formula  space group  system  functional  remark  e²Qq/h (¹⁴N) [MHz]  net unpaired spin inside the atomic Voronoi polyhedron [electrons]
AlN  -  Hf–Ge complex (Hf_Al–Ge_Al), charge -1, spin 1/2, about Cs symmetry, nucleus: N with 3 Al at 1.86 to 1.89 Å and 1 Hf at 2.11 Å, 2.11 Å from the atom with the most spin, mean of 2 alike  r²SCAN on HSE06 geometries  -  -0.82  0.044
h-BN  P63/mmc  Si–Be complex (Si_B–Be_B), at the measured lattice, charge -1, spin 1/2, about C1 symmetry, nucleus: N with 3 B at 1.44 to 1.45 Å, 3.78 Å from the atom with the most spin  r²SCAN on HSE06 geometries  this charge is never the stable one  -0.06  0.011
GaN  -  vacancy–Mn complex (Va_N–Mn_Ga), charge 0, spin 5/2, about Cs symmetry, nucleus: N with 4 Ga at 1.94 to 1.97 Å, 3.16 Å from the atom with the most spin  r²SCAN on HSE06 geometries  -  0.72  0.030
β-Si3N4  P63/m  Pd on Si's site, charge -1, spin 3/2, about Cs symmetry, nucleus: N with 3 Si at 1.75 Å, 2.94 Å from the atom with the most spin  r²SCAN on HSE06 geometries  the ground state is unsure  -2.08  0.042
θ-Al2O3  C2/m  N–N complex (N_O–N_O), charge -1, spin 1/2, on the O site with 3 Al at a mean 1.79 Å and the O site with 3 Al at a mean 1.79 Å, about C2h symmetry, nucleus: N with 3 Al at 1.78 to 1.85 Å, part of the defect and with the most spin, mean of 2 alike  r²SCAN on HSE06 geometries  this charge is never the stable one  2.48  0.465